Cd2 Hg2 Se1 Te3 (Ima2) | r²SCAN | volume 33.9 Å³/atom
Hg3 Pb2 Te5 (I4̄m2) | GGA-PBEsol | volume 39.2 Å³/atom
Cs2 F5 In1 (P4/mmm) | HSE06 | volume 24.3 Å³/atom
Ge4 In1 Ni3 Y2 (P4̄m2) | r2SCAN+rVV10 | volume 16.9 Å³/atom
Ag5 Mg4 Ti1 (P4/mmm) | PET-OMat-S (machine-learned potential) (remark: doubtful: it relaxed to a cell whose proportions differ from the given one's by over 8%) | volume 18.3 Å³/atom
As1 P3 Pd2 Sr1 (Imm2), -0.8% biaxial strain in the (010) plane | mBEEF | volume 19.8 Å³/atom
Ga5 Pt1 U1 (P4/mmm) | GGA-PBEsol | volume 17.7 Å³/atom
Ir1 Mo3 Ta4 (Pmmm), +2.4% biaxial strain in the (001) plane | r2SCAN+SOC | volume 16.9 Å³/atom